Calculated properties

1. ScZr2W6 (P-3m1): r2SCAN meta-GGA density 13.29 g/cc, energy relative to the most stable decomposition products 29 meV/atom, cohesive energy per atom 7.08 eV atom⁻¹, density of states at the Fermi energy 0.69 per eV per atom